DFT results

Task: estimate the r²SCAN+rVV10 result for (K,Nb)-substituted perovskite BaTiO<sub>3</sub> with 2 K_Ba and 2 Nb_Ti in a 8-f.u. cell (Cm (No. 8), one SQS, σ<sub>ij</sub> = 0) (remark: not checked against measurements).
Answer: mean bond length of Nb 1.989 Å, shortest bond of Nb 1.946 Å, effective coordination number of Nb 5.8, largest displacement of Nb from its ideal site 0.10 Å and largest displacement of O from its ideal site 0.06 Å

Q: What does r²SCAN+rVV10 give for perovskite CaTiO3 with 4 K for Ca and 4 Nb for Ti in 8 formula units (one quasi-random cell, stress-free, space group P1) (remark: not checked against measurements)?
A: The mean bond length of Nb is 1.970 Å, the shortest bond of Nb is 1.878 Å, the effective coordination number of Nb is 5.7, the largest displacement of Nb from its ideal site is 0.15 Å and the largest displacement of O from its ideal site is 0.45 Å.